Within PET-OMat-S (machine-learned potential), Ga<sub>3</sub>InSb<sub>2</sub>As<sub>2</sub> (R3m) is found to have an elastic constant C44 of 24.62 GPa, a Poisson's ratio (Hill average) of 0.255, a Vickers hardness (empirical estimate) of 4.234 GPa, a longitudinal speed of sound in a polycrystal of 4.032 km/s, a transverse speed of sound in a polycrystal of 2.312 km/s and an elastic Debye temperature of 250.7 K.